Calculated properties

HISS predicts that Pd substituting for Ni (11-fold site) in Ni2Ge in P63/mmc (1 in 24) has an electronic density of states near the Fermi level (within about 0.4 eV) of 0.354 states/eV per atom. PBEsol predicts that the (100) surface of ZrTaCoSi2 in I-4m2 (5.7 Å film) has a mean nearest-neighbour distance of 2.464 Å, an extent of the slab's atomic coordinates along the surface normal of 4.442 Å and a shortest interatomic contact of 2.297 Å.